Crystal  Space group  System  Theory  Remark  Surface energy [J/m²]
(001) anatase-type SnO2 surface  I4_1/amd  t_film = 15.6 Å  SevenNet-0 (machine-learned potential)  -  1.29
Mo3WSi8  Immm  (010) surface, 7.9 Å film  r2SCAN meta-GGA  doubtful: it includes the strain energy of another functional's geometry  2.40